DFT results

compound, space group, system, functional, result
AlCu2Ti3, "P4/mmm, no. 123", -, PET-OMat-S (machine-learned potential), bulk modulus 117 GPa
AuInAs2, "C2/m, no. 12", "+1.6% (001) biaxial strain, out-of-plane dimension fixed", r2SCAN, DOS near E_F (about ±0.2 eV) 0.229 states/eV per atom; avg. Fermi velocity v_F 8.898 10⁵ m/s; elastic strain energy 5.534 meV per atom; average in-plane stress (σ_xx + σ_yy)/2 (tensile > 0) 2.460 GPa